{"compound": "In7P2As2Sb3", "space_group": "I-4m2", "system": "neutral As interstitial, 28-atom cell, from the pure elements", "method": "PET-OMat-S (machine-learned potential)", "formation energy [eV]": 1.8}
{"compound": "Y3IrPdAgIn3", "space_group": "P3, #143", "system": "neutral missing indium atom (v_In), 27-atom supercell, referenced to the pure elements", "method": "r²SCAN+D3(BJ)", "formation energy [eV]": 1.4}